First-principles data

Within HSE06-D3(BJ)//r2SCAN+rVV10, the reaction AsH3(g) → AsH2* + H* (dissociative adsorption) at two neighbouring rebonded atoms at a step's foot (bare Si and bare Si) on 2×1-reconstructed Si(001) with rebonded SB steps, otherwise H-terminated (periodic surface cell, 4.73 nm²) (remark: not checked against measurements) is found to have an adsorption energy before reaction (negative if bound) of -0.88 eV and a reaction energy (from the separated reactants to the product) of -2.85 eV.